| Formula | Space group | Case | Method | Remark | Result | expt. |
|---|---|---|---|---|---|---|
| Sc$_{4}$CSb$_{2}$ | #139 | tin on the antimony site ($\mathrm{Sn_{Sb}}$), 1 out of 10 | BEEF-vdW | - | density of electronic states g(E) within roughly 0.4 eV on either side of the Fermi level 0.744 states/eV per atom | - |
| alpha-trisilicon tetranitride | - | - | HSE06 | doubtful: it includes the strain energy of another functional's geometry | E$_{f}$ -1.25 eV per atom | formation enthalpy -828.9 kJ/mol (α) |
| ScRa$_{2}$SbO$_{6}$ | #225 | hafnium on the scandium site ($\mathrm{Hf_{Sc}}$), 1 out of 4 | r2SCAN+rVV10 | - | energy of substitution 1.49 eV | - |
| AlIn$_{4}$AsSb$_{4}$ | #119 | - | PET-OMat-S (machine-learned potential) | - | V/N 33.8 Å^3/atom | - |
| kyanite (Al2SiO5) | P-1 | Ru substituting for Al (site 1 of 4), 1 in 8 | HSE06 | - | unit-cell edge length a 5.634 Å; b-axis length 7.196 Å; c 7.863 Å; mean dopant-site bond length (CN = 6) 2.020 Å; ΔV/V (per-atom volumes) 2.388 % | - |
| BaGaSnH | P3m1 | (11-20) surface, 11.3 Å film | PBEsol | - | conduction band minimum below the vacuum level 3.48 eV | - |
| Zn$_{3}$Ca$_{2}$Sr(1 1 0) surface | #123 | 5.2 Å thick layer | BLYP | - | γ$_{surf}$ 0.62 J/m2 | - |
| BiCaBS$_{4}$ | #12 | isolated sheet, layer count 1 | GLLB-SC | - | electron effective mass 0.41 m₀ | - |
| TiZrI$_{5}$Br | #8 | - | PET-OMat-S (machine-learned potential) | doubtful: it includes the strain energy of another functional's geometry | mixing energy relative to Zr$_{2}$I$_{5}$Br and Ti$_{2}$I$_{5}$Br in the Amm2 structure -14.69 meV per atom | - |
| Ga2Al2PAs3 | Fmm2 | Te substituting for As (site 1 of 2), 1 in 12 | r2SCAN | - | energy of substitution 1.34 eV | - |
| SnPd$_{2}$Er | - | (110) slab, ~9 Å thick, outermost Er replaced by Y | PBEsol | - | E$_{vac}$ − E$_{F}$ 3.40 eV | - |
| calcium dihydride (CaH$_{2}$) | #225 | - | r2SCAN+rVV10 | - | median photon energy of the optical transitions 6.681 eV | - |
| Pb$_{5}$STe$_{4}$(0 1 0) surface | #12 | 6.7 Å thick layer | HSE06 | - | computed minimum direct energy gap 0.601 eV | - |
| SnZnCs$_{2}$Te$_{2}$Se$_{2}$ | #5 | - | RS-DDH | - | computed band gap E$_{g}$ 2.60 eV | - |
| AlIn$_{3}$As$_{4}$ | #166 | neutral arsenic vacancy ($\mathrm{V_{As}}$) (next to 3 Al and 3 In), calculated in a cell of 32 atoms | HSEsol | doubtful | density of electronic states g(E) within roughly 0.4 eV on either side of the Fermi level 0.315 states/eV per atom | - |
| Ni$_{3}$CoFe$_{2}$(11$\bar{2}$0) surface | #164 | 3.7 Å thick layer | HSE06 | - | computed band gap E$_{g}$ 0.00 eV | - |